amorphous Ta2O5 with 4.7 OH per nm², O atom (in C6H19N3OTa; bonded to H and Ta; accepting an H bond from O, donating an H bond to O) of the adsorbed product of the step O-Ta(NMe2)4* + H2O → O-Ta(NMe2)3(OH)* + HNMe2 (earlier: Ta(NMe2)5 binds at O-H and loses NMe2 as HNMe2), coverage 0.79 per nm² / HSE06 ΔSCF on r2SCAN+rVV10 geometries (remark: its lab check passed, but had no case like this; one small patch, and a learned potential made the glass; the surface is metastable, as it has a lower form; the product may have lower forms) / binding energy Eb of the oxygen 1s level with respect to the vacuum level of the surface without adsorbates (calibrated to one measured line): 535.99 eV / O 1s relative binding energy (substrate line set to zero): 0.68 eV
(10-14) surface of MnCl2, reaction Mn(NH2)* + Cl* + NH3(g) → Mn(NH2)2* + HCl(g) at a top Mn atom (originally bonded to 5 Cl), 1.58 nm² cell / RPBE//r2SCAN+rVV10 (remark: not checked against measurements) / energy change on ligand uptake: 0.96 eV
a-In–Ga–Zn–O with cation ratio In:Ga:Zn = 1:3:6, O atom (neighbours Ga at 1.80 Å (which has 4 O), Zn at 1.91 Å (4 O), Zn at 1.92 Å (5 O); 3.78 Å from the defect) at an O vacancy (charge 0; the missing O was bonded to 2 Ga and 1 Zn; nearest metals Ga at 1.0 Å, Ga at 2.0 Å, Zn at 2.4 Å, Zn at 3.1 Å and Zn at 3.6 Å) / r2SCAN ΔSCF (remark: not checked against measurements; a learned potential made the glass) / O 1s core-level binding energy shift relative to the O average in the defect-free film: -0.06 eV
B3-type GaN with cation-site occupancies of 25% Zn and 25% Sn, stress-free, one quasi-random Ga24Zn12Sn12N48 cell / LDA (remark: the same calculation in HSE06 missed its lab check) / calculated band gap (counting any defect levels): 0.15 eV
gas-phase ligand exchange Ti(N(CH3)2)2Cl2 + Si2H6 → TiH(N(CH3)2)Cl2 + CH3N(CH3)SiH2SiH3 / PW6B95-D3(BJ)//ωB97X-D3(BJ) (remark: not checked against measurements) / ΔrH(298 K): 89.5 kJ/mol
HfN (Fm-3m), vacancy-mediated migration of Ge, on N's site, paired with a vacancy of N / optB86b-vdW on r2SCAN geometries (remark: not checked against measurements) / solute–vacancy binding energy (positive = attractive): 0.21 eV
Ge(100)-(2×1), with one H on each dimer atom, reaction Ge-H* + Ti(NMe2)4 → Ge-Ti(NMe2)3* + HNMe2 (ligand exchange on a hydrogen-ended surface), 1.28 nm² cell / r2SCAN+rVV10 (remark: not checked against measurements) / pre-reaction adsorption energy, negative when bound: -0.66 eV / ΔE_rxn from the separated reactants to the separated products: -0.47 eV / reaction energy to the adsorbed product state, referenced to the separated reactants, before desorption: -0.70 eV / energy needed to release the adsorbed product into the gas phase: 0.23 eV
AlN, O-Sc pair (O_N–Sc_Al), charge 0, spin 1/2, about C1 symmetry, nucleus: O with 3 Al at 1.84 to 1.96 Å and 1 Sc at 2.14 Å, part of the defect, 2.14 Å from the atom with the most spin / r2SCAN on HSE06 geometries (remark: in a test radical the isotropic part was over 25% off the all-electron value) / ¹⁷O isotropic hyperfine coupling constant: -67.5 MHz / electron–nuclear dipolar coupling constant T for ¹⁷O (A∥ = A_iso + 2T): -7.27 MHz
β-Si3N4(0001) with 6.0 Si-H and 6.0 NH per nm², Br atom (no bond to the surface; accepting 3 H bonds from N) of reacted HBr (split into Br (with no bond to the surface) and H (on N)), coverage 0.67 per nm² / r2SCAN on r2SCAN+rVV10 geometries (remark: other products may be lower) / ground-state QTAIM charge of Br: -0.74 e / final-state Bader charge of Br, including the core-hole charge: 0.04 e / change in adsorbate Bader electron population from the ground state to the core-hole state (overestimates electron transfer): 0.21
Si2N2O (Cmc21), B-vacancy pair (B_Si–V_O), in its lowest form at each charge / DD-r2SCAN (remark: the supercell may bias an open shell's anisotropy; not checked against measurements) / dE_f/dε for biaxial strain in the (001) plane, tension positive, q = 0: 18 meV/% / strain derivative of the defect formation energy under uniaxial tension along [100], charge state 0: -19 meV/%
B1 PbS, Si on the S site / DD-RSH-CAM (remark: a further charge may be stable; this method missed its lab check) / most positive stable charge state: 0.00 e / lowest thermodynamically stable charge state: -2 e
a-GaZnO (Ga:Zn = 1:1), Ga atom (with a share of the trapped electrons; neighbours O at 1.86, 1.90 and 1.98 Å; nearest metal Zn at 2.44 Å; 3.14 Å from the defect) at an O vacancy holding one H (charge -1; as H on metal; the missing O was bonded to 2 Ga and 1 Zn; nearest metals Zn at 1.7 Å, Ga at 1.9 Å, Zn at 2.5 Å, Zn at 3.0 Å and Ga at 3.1 Å) / r2SCAN (remark: a learned potential made the glass; metals trap two of the electrons; includes a lasting rearrangement of the glass) / change in atomic-sphere s occupancy Δns (same atom, with the defect minus without): 0.11
a-In–Ga–Zn–O with cation ratio In:Ga:Zn = 3:2:1, In atom (bonded to 6 O; 3.66 Å from the defect) at interstitial H (charge -1; as H on metal; nearest metals In at 1.8 Å, Ga at 2.0 Å, Zn at 2.0 Å, Ga at 2.8 Å and Ga at 3.1 Å) / HSE06 on r2SCAN geometries (remark: such values missed their lab check, which had only other elements; a learned potential made the glass; usually not the lowest form at this charge) / ¹¹⁵In NQCC (C_Q): -144 MHz
NH3 adsorbed on Al/Cu-terminated η2-CuAl(001) (axes b < c < a) / r2SCAN+rVV10//rev-vdW-DF2 (remark: the same calculation in rev-vdW-DF2 missed its lab check on binding energies) / adsorption Gibbs free energy ΔG_ads(T, p) at T = 200 °C and p = 10 Pa, harmonic approximation: -0.10 eV / adsorption Gibbs free energy ΔG_ads(T, p) at T = 300 °C and p = 10 Pa, harmonic approximation: 0.12 eV / adsorption Gibbs free energy ΔG_ads(T, p) at T = 400 °C and p = 10 Pa, harmonic approximation: 0.34 eV
a-Si:H with 10 at.% H (H12Si108 model), reaction Si-Si + H2S → Si-SH + H-Si of one molecule with one Si-Si bond, at one 2.29 Å bond picked as typical, with the attacked Si bonded to 1 H and 3 Si, and the leaving Si to 4 Si at angles of 103°, 113° and 123° to the bond, at the transition state / r2SCAN+rVV10 (remark: a learned potential made the glass; the attacked bond doesn't fully break) / Bader charge on the attacked Si atom: 0.56 e / Bader charge on the leaving Si atom: -0.22 e / Bader charge of the molecule-derived S: -0.42 e / transferred-H Bader charge: -0.18 e
P21/c HfO2 with 3.12% of the cations replaced by Sr and 3.12% by Mo, stress-free, one quasi-random Hf30SrMoO64 cell / HSE06 (remark: not checked against measurements) / shortest cell edge in the pseudocubic setting: 5.142 angstrom / intermediate pseudocubic lattice parameter: 5.185 angstrom / max(apc, bpc, cpc): 5.315 angstrom
V_O near the a-Al2O3/a-SiO2 interface, 5.2 Å into the amorphous Al2O3 from interface 1 / r2SCAN (remark: one site in one model; a metastable level in HSE06; includes a wider rearrangement of the stack; the same calculation in HSE06 missed its lab check) / (+1/0) charge transition level above the VBM of amorphous Al2O3: 3.14 eV
cubic Y2O3, Hf-vacancy pair (Hf_Y–V_O), charge -1, on the Y site with 6 O at 2.25 to 2.33 Å, atom: O with 3 Y at 2.25 to 2.28 Å and 1 Hf at 2.39 Å, 2.4 Å from the defect / r2SCAN ΔSCF (remark: such values missed their lab check) / ΔEB(O 1s) relative to the perfect crystal: -0.36 eV / initial-state contribution to the O 1s core-level shift relative to the perfect crystal: -0.16 eV / final-state term of the O 1s CLS (referenced to the defect-free bulk): -0.20 eV
amorphous In2O3, O atom (bonded to 4 In; 3.85 Å from the defect) at an O vacancy (charge +2; the missing O was bonded to 3 In; nearest metals In at 2.2 Å, In at 2.4 Å, In at 2.6 Å, In at 3.0 Å and In at 3.4 Å) / r2SCAN (remark: such values missed their lab check; a learned potential made the glass) / ¹⁷O C_Q: -3.48 MHz / asymmetry parameter of the nuclear quadrupole interaction: 0.74
HfZrO4 (Pc), Y on the Zr site, polar orthorhombic phase, Hf and Zr in alternate (001) planes, charge 0, spin 1/2, about C1 symmetry, nucleus: Y with 7 O at 2.15 to 2.38 Å, part of the defect, 2.38 Å from the atom with the most spin / HSE06 (remark: a lower, rearranged state exists) / Voronoi spin population of the atom: -0.002 electrons / d-orbital spin population in the atom's PAW sphere: -0.003 electrons
gaseous SiCpF2, name: (cyclopentadienyl)difluorosilicon / ωB97M-V//ωB97X-D3(BJ) (remark: not checked against measurements) / adiabatic electron affinity: 2.36 eV / vertical detachment energy of the anion: 3.07 eV
a-In–Ga–Zn–O with cation ratio In:Ga:Zn = 2:1:3, O atom (bonded to 3 In and 1 Zn; 2.77 Å from the defect) at an O vacancy (charge 0; the missing O was bonded to 2 In and 2 Zn; nearest metals Zn at 1.4 Å, In at 1.8 Å, Zn at 1.9 Å, In at 2.5 Å and In at 3.5 Å) / LAK on r2SCAN geometries (remark: such values missed their lab check; a learned potential made the glass) / ¹⁷O C_Q: 2.92 MHz
single As vacancy near where HfO2 meets the Ga-terminated (001) face of GaAs, 4.7 Å into the GaAs from interface 1, the upper cation-terminated (001) face of GaAs against HfO2, at a site bonded to 4 Ga / HSE06 (remark: one site in one model; not converged with the cell's size; this method missed its lab check) / defect effective U parameter centered on charge state 0: -0.02 eV
reaction Si2H6* → 2 SiH3* on Si-terminated tetragonal MoSi2(112) precovered with 6.5 Br per nm², 1.24 nm² cell / rev-vdW-DF2 (remark: this method missed its lab check on clean surfaces' barriers; the surface itself rearranges; the layer has a lower arrangement that the search missed; DFT didn't follow the whole path) / barrier height from the adsorbed reactant to the transition state: 1.72 eV